1. In substituting for Al or Ga at the Al0.25Ga0.75N/GaN(0001) interface, areal density 2.85 × 10¹⁴ cm⁻²: r2SCAN meta-GGA dopant energy on the Ga sublattice deep inside GaN, relative to the primary interface site 0.06 eV, ΔE vs. main interface site (replacing Ga, GaN atomic layer 5) 0.06 eV, E(Ga site, GaN atomic layer 3) − E(main interface site) 0.06 eV, impurity energy on the Ga sublattice in the first atomic plane of GaN, referenced to the principal interfacial site 0.05 eV, relative energy (Ga site in the 2nd atomic layer of Al0.25Ga0.75N vs. main interface site) 0.00 eV, dopant energy on the Ga sublattice deep inside Al0.25Ga0.75N, relative to the primary interface site -0.02 eV
2. SrTiO3(100)/cubic GeTe(100) interface: r2SCAN+rVV10 with HSE06 band edges E_v(SrTiO3) - E_v(GeTe) -2.39 eV, E_c(SrTiO3) - E_c(GeTe) 0.66 eV
3. Cu3Al(100)/MgB4(100) interface: r2SCAN+rVV10 (remark: this method failed a lab check: work of separation) ideal work of separation (W_sep) 1.71 J/m^2
4. Pt(001) on Nb2O5(110) (B-type pentoxide structure): r2SCAN+rVV10 interfacial separation 2.10 angstrom